Computed values

[PBEsol] CuLuO2 (P63/mmc, #194), -0.5% biaxial strain in the (10-10) plane: elastic strain energy = 0.646 meV per atom, mean in-plane stress (negative in compression) = -1.455 GPa
[PET-OMAD-S (machine-learned potential)] ordered Ga0.75Al0.25P0.5Sb0.5 (R3m, #160), +2.4% uniaxial strain along [11-20], other dimensions held: elastic strain energy = 4.382 meV per atom, longitudinal stress in uniaxial tension (+) or compression (−) = 2.358 GPa
[r2SCAN] CdPb3S2Se2 (R3m, #160), -4.5% uniaxial strain along [11-20]: elastic strain energy = 7.659 meV per atom, longitudinal stress in uniaxial tension (+) or compression (−) = -2.219 GPa
[PBEsol] tetragonal barium peroxide, -4.5% biaxial strain in the (110) plane, other dimensions held: elastic strain energy = 49.75 meV per atom, mean in-plane stress (negative in compression) = -12.29 GPa
[PET-MAD-S 1.6 (machine-learned potential)] A15 vanadium-gallium, -3% biaxial strain in the (001) plane: elastic strain energy = 11.06 meV per atom, mean in-plane stress (negative in compression) = -5.960 GPa
[r2SCAN] ordered AlP0.6Sb0.4 (R3m, #160), -3% biaxial strain in the (10-10) plane: elastic strain energy = 20.93 meV per atom, mean in-plane stress (negative in compression) = -4.809 GPa
[PET-OMat-S (machine-learned potential)] LaOsSi3 (I4mm), -3% biaxial strain in the (001) plane: elastic strain energy = 22.73 meV per atom, mean in-plane stress (negative in compression) = -6.845 GPa
[MACE-MPA-0+D3(BJ) (machine-learned potential)] ordered Mg0.4Zn0.6S0.2Te0.8 (R3m, #160), +0.5% biaxial strain in the (11-20) plane: elastic strain energy = 0.368 meV per atom, mean in-plane stress (negative in compression) = 0.417 GPa
[PBEsol+D3] AgAl2AuO4 (P-6m2, #187), +1% uniaxial strain along [0001]: elastic strain energy = 1.627 meV per atom, longitudinal stress in uniaxial tension (+) or compression (−) = 4.736 GPa
[PBEsol] cubic perovskite potassium tantalate, +1.2% shear strain between [001] and [110]: elastic strain energy = 0.567 meV per atom, shear stress = 1.196 GPa
[r2SCAN] hexagonal close-packed magnesium, -3.6% uniaxial strain along [11-20], other dimensions held (remark: doubtful): elastic strain energy = 7.203 meV per atom
[PBEsol] zincblende silicon carbide, +0.5% biaxial strain in the (110) plane: elastic strain energy = 0.898 meV per atom, mean in-plane stress (negative in compression) = 2.763 GPa
[r2SCAN] ordered In0.5Ga0.5As0.25Sb0.75 (Pmm2, #25), +2% biaxial strain in the (100) plane: elastic strain energy = 7.935 meV per atom, mean in-plane stress (negative in compression) = 2.052 GPa
[SevenNet-0 (machine-learned potential)] CaO6SiTe (P-6c2, #188), +1.5% uniaxial strain along [0001]: elastic strain energy = 1.110 meV per atom, longitudinal stress in uniaxial tension (+) or compression (−) = 1.902 GPa
[PET-OMat-S (machine-learned potential)] Ba2CoGa (R3m), +0.5% uniaxial strain along [11-20]: elastic strain energy = 0.056 meV per atom, longitudinal stress in uniaxial tension (+) or compression (−) = 0.099 GPa
[MACE-MPA-0 (machine-learned potential)] CdMgO3Zn (P3m1, #156), -0.75% uniaxial strain along [1-100]: elastic strain energy = 0.224 meV per atom, longitudinal stress in uniaxial tension (+) or compression (−) = -0.677 GPa
[r2SCAN] ordered Si0.5Ge0.5 (P-4m2, #115), +1% uniaxial strain along [100]: elastic strain energy = 0.984 meV per atom, longitudinal stress in uniaxial tension (+) or compression (−) = 1.550 GPa
[PBEsol] K4InI3Br2 (C2/m), +1% uniaxial strain along [010]: elastic strain energy = 0.396 meV per atom, longitudinal stress in uniaxial tension (+) or compression (−) = 0.314 GPa
[SevenNet-l3i5+D3(BJ) (machine-learned potential)] In5PAs4 (I-4m2), +1.2% biaxial strain in the (001) plane: elastic strain energy = 1.773 meV per atom, mean in-plane stress (negative in compression) = 0.843 GPa
[TPSS] indium antimonide (InSb), +1.5% biaxial strain in the (111) plane: elastic strain energy = 3.136 meV per atom, mean in-plane stress (negative in compression) = 1.156 GPa
[PET-MAD-S 1.6 (machine-learned potential)] AlB2-type titanium diboride (P6/mmm, #191), +2.4% biaxial strain in the (10-10) plane: elastic strain energy = 15.02 meV per atom, mean in-plane stress (negative in compression) = 11.42 GPa
[PBEsol] cinnabar cadmium telluride, -1.2% biaxial strain in the (10-10) plane: elastic strain energy = 1.978 meV per atom, mean in-plane stress (negative in compression) = -0.881 GPa
[PET-OMAD-S (machine-learned potential)] PtTa (Cmcm, #63), +3% biaxial strain in the (010) plane, other dimensions held: elastic strain energy = 44.73 meV per atom, mean in-plane stress (negative in compression) = 13.82 GPa
[r2SCAN] YSeO3F (P21/m), -1.5% uniaxial strain along [100]: elastic strain energy = 1.878 meV per atom, longitudinal stress in uniaxial tension (+) or compression (−) = -2.402 GPa